CH2C on N-precovered Ir(111) (3.9 N/nm²), A = 1.03 nm²
functional: rev-vdW-DF2
d_min(C–Ir), adsorbate C to surface Ir: 1.99 Å
intra-adsorbate C–C bond length: 1.41 Å
length of the C–H bond in the adsorbed state: 1.09 Å